crystal; system; theory; remark; thermodynamic charge-state transition energy (+5/+3) measured from the valence band top of amorphous InGa3Zn2O8 [eV]
N_O near the a-HfO2/a-InGa3Zn2O8 interface; at a depth of 0.6 Å in amorphous InGa3Zn2O8 from interface 1; HSE06; "one site in one model; the glass itself may hold the carrier; includes a wider rearrangement of the stack; an unsure charge correction; this method missed its lab check"; 2.35